Formula & Case & Functional & Remark & ¹⁷O NMR quadrupolar coupling parameter C_Q [MHz] & Asymmetry parameter η of the electric field gradient tensor \\
\hline
a-InGaZnO$_{4}$ obtained at a quenching rate of 3 K ps⁻¹ & O atom (bonded to 1 Ga and 3 Zn; 3.62 Å from the defect) at an O vacancy (charge 0; the missing O was bonded to 3 In and 1 Zn; nearest metals Zn at 1.7 Å, In at 1.8 Å, In at 2.6 Å, In at 3.1 Å and In at 3.3 Å) & r²SCAN & such values missed their lab check; a learned potential made the glass; the sign means little, as η is near 1 & 2.76 & 0.96 \\